LAK on r²SCAN geometries gives an O vacancy (charge +1; the missing O was bonded to 3 In and 1 Ga; nearest metals Ga at 1.7 Å, In at 1.9 Å, In at 2.4 Å, In at 3.2 Å and Ga at 3.4 Å) in amorphous In-Ga oxide (In:Ga = 3:1) (remark: not checked against measurements; a learned potential made the glass; it may ionize in a larger cell; this form is never the stable one in HSE06) a standard deviation of the complete electron paramagnetic resonance line shape from hyperfine coupling to indium, gallium and hydrogen nuclei of 288.3 mT, an rms width of the whole ESR spectrum from In, Ga and H hyperfine coupling with the dominant nucleus omitted of 44.4 mT and a spin PR (fraction of the ~180-atom supercell) of 0.054.

r²SCAN-D4//ωB97X-D3(BJ) predicts that the gas-phase dissociative electron attachment e⁻ + SnMe2I2 → SnMe2I⁻ + I (remark: not checked against measurements) has a thermochemical threshold at 0 K of 0.39 eV.

r²SCAN+rVV10 on rev-vdW-DF2 geometries predicts that an ordered monolayer of the amine C6H7N (R-NH2 → RNH2*, R = phenyl) on bare anatase TiO2(101) (5.17 molecules per nm², 2 per cell) (remark: this kind of calculation missed its lab check; such changes were mostly too negative) has a coating-induced work function change Δφ from the vacuum level shift under flat-band conditions of -2.37 eV.

optB88-vdW//rev-vdW-DF2 predicts that the reaction Mo(Cp)* → Mo* + (Cp)* on Mo/N-terminated β-Mo2N(001) (remark: the same calculation in rev-vdW-DF2 missed its lab check; no saddle, and the path may rise further) has an activation energy along the proposed path, from the adsorbed reactant of 1.07 eV.

LAK on r²SCAN geometries gives SnO₂ (space group P42/mnm) with 1.56% of the O atoms replaced by F (8.6×10²⁰ cm⁻³) (periodic array of neutral dopants, at the undoped r2SCAN lattice, no spin-orbit coupling) (remark: the same calculation in HSE06 missed its lab check) a calculated dopant-induced band-gap change ΔEg between host-derived band edges of -0.056 eV.

PW6B95-D3(BJ)//ωB97X-D3(BJ) predicts that the gas-phase reaction MoOF4 + SiH3NHSiH3 → Mo(N(SiH3)2)(OH)F4 (second reactant: a molecular model of an imide bridge; surface modeled: silicon nitride) (remark: not checked against measurements) has a ΔH‡(298 K) relative to separated reactants on the singlet surface of 142.3 kJ mol⁻¹.

LAK + Boltzmann transport with a constant mean free path predicts that Ba₂Cu₃P₄ in Ibam, #72 (r2SCAN structure, axes c < a < b) (remark: the same calculation in r2SCAN missed its lab check) has a Hall carrier concentration nH at 295 K (from the magnitude of the mean RH) of 0.621 ×10²² cm⁻³ and a Hall-effect mobility at 295 K per nm of carrier mean free path of 3.36 cm²/Vs.

scalar-relativistic Hartree-Fock gives an isolated pair of neutral B and Mn atoms (lowest electronic state found, relative to the separate atoms) (remark: not checked against measurements) an interaction potential at an internuclear distance of 0.8 Å of 56.76 eV, an interaction potential at an internuclear distance of 0.9 Å of 34.25 eV, an interaction potential at an internuclear distance of 1 Å of 22.02 eV, an interaction potential at an internuclear distance of 1.1 Å of 15.05 eV, an interaction potential at an internuclear distance of 1.2 Å of 10.65 eV and an interaction potential at an internuclear distance of 1.3 Å of 7.510 eV.

r²SCAN ΔSCF on r²SCAN+rVV10 geometries gives a surface O atom (bonded to 3 Hf; 3.3 Å below the adsorbate-free surface's top heavy atom; one of 2 alike) beside intact adsorbed Hf(NMe2)4 on fluorinated monoclinic HfO2(-111), with 18.3 F per nm² (coverage 0.76 per nm²) (remark: its lab check passed, but had no case like this; the surface is metastable, as it has a lower form; a bond of the surface opens) a BE(O 1s) relative to E_vac of the surface prior to adsorption (single-line experimental calibration) of 537.50 eV, an O 1s CLS relative to the substrate component of -0.34 eV, an initial-state component of the O 1s binding energy shift with respect to the substrate line of -0.35 eV and an O 1s XPS shift due to final-state effects, measured from the substrate's own peak of 0.01 eV.

harmonic transition-state theory on RPBE//rev-vdW-DF2 gives SiI₃OCH(CH₃)₂_ads → SiI₂OCH(CH₃)₂_ads + I_ads on silicon-terminated TiSi₂(111) with the C54 structure a log10(k_rev/s⁻¹) at 300 °C, per site at unit coverages of 1.8 and a log10 of the fraction of gas-phase collisions with the surface that lead to reaction at 300 °C of -12.9.

LAK gives Pt₃Al in P4/mbm, #127 (r2SCAN structure) an a-axis ρ₀λ figure of merit in the constant-mean-free-path approximation of 12.6 ×10⁻¹⁶ Ω m², a ρλ along the c axis at constant λ of 19.2 ×10⁻¹⁶ Ω m² and a product of bulk resistivity and electron mean free path ρ0λ (constant λ, conductivity averaged over directions) of 14.3 ×10⁻¹⁶ Ω m².

r²SCAN + Boltzmann transport with a constant relaxation time predicts that La₃Ru₈B₆ in Fmmm, #69 (r2SCAN structure, axes a < b < c) (remark: this method missed its lab check on Hall coefficients for a constant mean free path; a component's sign depends on the scattering that is assumed) has an ordinary low-field Hall coefficient RH for B ∥ a at 295 K (negative for electrons) of 1.57 ×10⁻¹⁰ m³/C, a low-field ordinary Hall constant at 295 K for a field applied along the b direction (positive if hole-like) of 2.23 ×10⁻¹⁰ m³/C, a low-field ordinary Hall coefficient RH at 295 K for B ∥ c of -2.08 ×10⁻¹⁰ m³/C and a directionally averaged low-field Hall coefficient R0 at T = 295 K of 0.573 ×10⁻¹⁰ m³/C.

PBE0-D3(BJ) on r²SCAN+rVV10 geometries gives the reaction Si-O + H2 → Si-H + H-O of one molecule with one Si-O bond in amorphous SiO2 with one OH group to six Si (modelled as Si36O75H6) (at one 1.64 Å bond picked for a low transition state, with the attacked Si bonded to 4 O, and the leaving O to 2 Si at an angle of 120° to the bond) (remark: not checked against measurements; the glass is a bond-switching model) a reactant complex energy with respect to the isolated molecule and the empty glass of -0.15 eV.

PBEsol predicts that ZrO₂ (Pca2₁) doped with Ti at 12.5% of the cation sublattice ((111) film at +2% biaxial strain, one quasi-random Zr28Ti4O64 cell, single domain, axis 1 the long one and 3 along the polarization as counted from fluorite) (remark: not checked against measurements) has a piezoelectric stress coefficient e33 of -3.12 C/m2, a piezoelectric stress coefficient e31 of -4.45 C/m2, a piezoelectric stress coefficient e32 of -3.53 C/m2, a piezoelectric stress coefficient e15 of -0.56 C/m2 and a piezoelectric stress coefficient e24 of 0.75 C/m2.

B2GP-PLYP-D3(BJ)//ωB97X-D3(BJ) gives OH⁻ formation from gaseous RuO(OH) by electron-induced ion-pair dissociation, leaving RuO⁺ (remark: not checked against measurements; a ground state's spin is unsure) a thermochemical threshold at 0 K of 10.54 eV.

ωB97M-V//ωB97X-D3(BJ) predicts that gaseous YH3 (name: yttrium trihydride) has an Y 5s contribution to the orbital occupied by the extra electron at the optimized anion geometry of 28 %, an Y 4d contribution to the orbital occupied by the extra electron at the optimized anion geometry of 28 %, a H 1s contribution to the orbital occupied by the extra electron at the optimized anion geometry of 7 %, a fraction of the relaxed anion's excess-electron orbital outside the occupied free-atom shells of 37 % and an RMS radius of the excess-electron orbital in the relaxed anion of 2.5 Å.